First-principles data

formula	space group	method	remark	surface energy [J/m2]
Al₂Hg₃Li₂Mg₂S₉ (1̄11)	P1, no. 1	r2SCAN+rVV10	perhaps lowered by a distortion	0.66
Hf₇O₁₆Pd (111)	Cc, no. 9	r2SCAN	may be polar	1.72